First-principles data

DFT-r2SCAN gives AlNa3P2 [Ibam, #72] a formation energy of -0.7 eV per atom. PBE0 gives Hf7SiO16 [P1] a formation energy of -3.5 eV per atom. DFT-r2SCAN gives LaSe8Ti4 [C2, #5] a formation energy of -1.5 eV per atom. DFT-r2SCAN predicts that Mn2ZnGa [P4/mmm] has a formation energy of -0.2 eV per atom. r2SCAN+rVV10 predicts that Ag3Se4Te [Cmmm, #65] has a formation energy of -0.1 eV per atom. DFT-r2SCAN gives BGa3Ta5 [P63/mcm, #193] a formation energy of -0.5 eV per atom. r2SCAN+U gives Cr2MnO8 [Pnnm, #58] a formation energy of -1.6 eV per atom. DFT-HSE06 predicts that Al2SiTe [I-42d] has a formation energy of -0.2 eV per atom. r2SCAN+D4 predicts that Sc2GeCl2 [R-3m] has a formation energy of -1.8 eV per atom. DFT-r2SCAN predicts that Sc5TeS5 [C2/m] has a formation energy of -1.9 eV per atom. r2SCAN+U gives F8LiSrW [I-4, #82] a formation energy of -3.3 eV per atom. r2SCAN+U predicts that CuLuO3 [Pnma, #62] has a formation energy of -2.3 eV per atom. r2SCANh gives ordered Cd0.25Zn0.75S [Pmn21, #31] a formation energy of -1.0 eV per atom. DFT-r2SCAN predicts that Mg3SSe2 [Cc, #9] has a formation energy of -1.5 eV per atom. In experiments on MnAl3 (phase not stated), the formation enthalpy is -15.3 kcal/mol (298 K). DFT-r2SCAN gives MnAl3 [P63/mmc] a formation energy of -0.1 eV per atom. DFT-r2SCAN predicts that BaGaPtSn2 [I4mm, #107] has a formation energy of -0.7 eV per atom. In the lab, Bi2O5Se (Aem2) shows a formation enthalpy of -959.49 kJ/mol (298.15 K, determinations scatter widely, none recommended, calorimetry). r2SCAN+rVV10 gives α-Bi2O5Se a formation energy of -1.3 eV per atom. DFT-r2SCAN gives Ca5Cr2N7 [P-1, #2] a formation energy of -1.2 eV per atom. DFT-r2SCAN gives Ge7La3 [Cmmm, #65] a formation energy of -0.5 eV per atom. r2SCAN+rVV10 predicts that SbSn5Te4 [R-3m, #166] has a formation energy of -0.2 eV per atom. r2SCAN+rVV10 predicts that Br6Cs2InMg [Fm-3m, #225] has a formation energy of -1.6 eV per atom. DFT-HSE06 predicts that GeHg2Se4 [I-42m, #121] has a formation energy of -0.3 eV per atom. DFT-HSE06 predicts that BaCuS3Y [Cmcm, #63] has a formation energy of -1.9 eV per atom. DFT-r2SCAN predicts that Ga3Th4Zn [Amm2, #38] has a formation energy of -0.5 eV per atom.